## BNbO4 (I41/amd)
r²SCAN+D3(BJ) results
remark: without LO-TO splitting
highest optical phonon frequency at Γ: 994 cm⁻¹

## Zn2CuGeO4 (R3m)
GGA-PBE results
mean density of states in a window of roughly ±0.2 eV centred on EF: 0.352 states/eV per atom

## AlB2N3 (Cm), +2.4% [010]/[100] shear strain
HSE06@PBE results
calculated band-gap energy: 3.91 eV

## GeSi2N4 (R3m), at 7.5 GPa
DFT-LDA results
unit cell dimension a: 5.506 angstrom
c: 13.56 angstrom
calculated density: 5.172 g cm⁻³
mean nearest-neighbour distance: 1.820 angstrom
min. Ge–1NN distance: 1.824 angstrom
distance from Ge to its farthest first-shell neighbor: 1.945 angstrom

## PbCdSeTe (R3m), ε_[0001] = +0.8%, uniaxial
PET-OMat-S (machine-learned potential) results
lowest optical phonon frequency at Γ (imaginary shown as negative): 43.04 cm⁻¹

## ScGe2SbTe5 (P3m1)
GLLB-SC results
orientationally averaged effective hole mass (harmonic average): 0.123 m0

## Y3Al2 (P42/mnm), ε_[001] = +2.4%, uniaxial
DFT-LDA results
calculated band-gap energy: 0.00 eV

## Ba3Sn2 (P43212), ε_[001] = -1%, uniaxial
MACE-MPA-0 (machine-learned potential) results
strain energy: 0.501 meV atom⁻¹
stress along the uniaxial loading direction (positive for tension): -0.406 GPa

## PbSc2ZrO6 (P21/c)
GGA-PBEsol results
calculated band-gap energy: 0.55 eV

## Pb2RuTaO6 (Pmm2)
r²SCAN+rVV10 results
remark: doubtful: it includes the strain energy of another functional's geometry
ΔHf: -1.90 eV atom⁻¹

## CdHgZn3Te5 (Cc)
GGA-PBEsol results
ΔHf: -0.34 eV atom⁻¹

## MgZn5O6 (P3m1)
GGA-PBE results
unit cell dimension a: 3.285 angstrom
c: 15.80 angstrom
calculated density: 5.029 g cm⁻³
mean nearest-neighbour distance: 1.997 angstrom

## Hf4C3N (Pm-3m), under biaxial strain of +0.8% in the (001) plane
GGA-PBE results
mean density of states in a window of roughly ±0.2 eV centred on EF: 0.178 states/eV per atom
strain energy: 2.778 meV atom⁻¹
direction-averaged in-plane stress σip (positive for tension): 4.565 GPa

## CaAg2GeO4 (I-42m), ε_[100] = +1.6%, uniaxial
r²SCAN results
calculated smallest direct gap: 0.741 eV

## tantalum monophosphide (TaP) (I41md)
GGA-PBEsol results
unit cell dimension a: 3.308 angstrom
c: 11.29 angstrom
calculated density: 11.40 g cm⁻³
mean nearest-neighbour distance: 2.510 angstrom
min. P–1NN distance: 2.510 angstrom
distance from P to its farthest first-shell neighbor: 2.518 angstrom
measured: a = 3.318, c = 11.347 Å (body-centered tetragonal), density 11.15 g/cm³ (tetragonal)

## HgCdS2 (P63mc)
PET-OMAD-S (machine-learned potential) results
B0: 60 GPa